Calculated properties

MACE-MPA-0 (machine-learned potential) run on TiMo2 in P-3m1 finished: stiffness matrix element C44 = 99.24 GPa, Voigt-Reuss-Hill Poisson ratio ν_VRH = 0.343, longitudinal acoustic velocity (polycrystalline average) = 6.066 km s⁻¹, aggregate shear-wave velocity V_S = 2.963 km s⁻¹, θ_D from elastic constants = 394.5 K
MACE-MPA-0 (machine-learned potential) run on Sr2ZrNbO6 in I4/m finished: lowest zone-center optical phonon frequency (negative if imaginary) = -72.80 cm^-1